Calculated properties

CO on clean tetragonal SrTiO3(001) with an outermost SrO layer, coverage 0.83 per nm², intact by r2SCAN+rVV10 (remark: the real surface's reconstruction is left out; a bond of the surface opens) → deformation energy of the surface 2.98 eV, deformation energy of the adsorbate 1.09 eV, interaction energy of the deformed adsorbate and surface -5.25 eV, nonlocal dispersion term of the adsorption energy -0.13 eV, zero-point energy change on adsorption 0.09 eV, highest harmonic wavenumber of the adsorbate 1373 cm-1
HNMe2 adsorbed on AlN(0001), with OH on three in four of the top Al atoms and H2O on the rest, coverage 1.00 per nm², intact by r2SCAN+rVV10 (remark: the slab has an unscreened polarization field; the surface is metastable, as it has a lower form; at best metastable, as a reacted form is lower in r2SCAN+rVV10) → deformation energy of the surface 0.18 eV, deformation energy of the adsorbate 0.01 eV, interaction energy of the deformed adsorbate and surface -0.83 eV, nonlocal dispersion term of the adsorption energy -0.21 eV
Ti(NMe2)4 adsorbed on GaN(0001), with NH2 on three in four of the top Ga atoms and NH3 on the rest, coverage 0.95 per nm², intact by r2SCAN+rVV10 (remark: the slab has an unscreened polarization field) → deformation energy of the surface 0.01 eV, deformation energy of the adsorbate 0.08 eV, interaction energy of the deformed adsorbate and surface -0.78 eV, nonlocal dispersion term of the adsorption energy -0.56 eV
pyridine adsorbed on bare 4H-SiC(11-20), coverage 0.93 per nm², intact by r2SCAN+rVV10 → deformation energy of the surface 1.68 eV, deformation energy of the adsorbate 5.94 eV, interaction energy of the deformed adsorbate and surface -11.35 eV, nonlocal dispersion term of the adsorption energy -0.53 eV
N2 on Ge(100)(2×1) with a single OH and a single H on each dimer, the OH groups aligned on one side of the row, coverage 0.78 per nm², intact by r2SCAN+rVV10 → deformation energy of the surface 0.01 eV, deformation energy of the adsorbate 0.00 eV, interaction energy of the deformed adsorbate and surface -0.16 eV, nonlocal dispersion term of the adsorption energy -0.08 eV, zero-point energy change on adsorption 0.02 eV, highest harmonic wavenumber of the adsorbate 2431 cm-1
Ta(NtBu)(NEt2)3 adsorbed on bare rutile TiO2(110), coverage 0.65 per nm², intact by r2SCAN+rVV10 (remark: at best metastable, as a reacted form is lower in r2SCAN+rVV10) → deformation energy of the surface 0.07 eV, deformation energy of the adsorbate 0.32 eV, interaction energy of the deformed adsorbate and surface -1.85 eV, nonlocal dispersion term of the adsorption energy -1.15 eV
hexafluorobutadiene adsorbed on hydroxylated monoclinic HfO2(001), with 7.6 bridging OH per nm², coverage 0.95 per nm², intact by r2SCAN+rVV10 (remark: at best metastable, as a reacted form is lower in r2SCAN+rVV10) → deformation energy of the surface 1.58 eV, deformation energy of the adsorbate 3.15 eV, interaction energy of the deformed adsorbate and surface -5.52 eV, nonlocal dispersion term of the adsorption energy -0.54 eV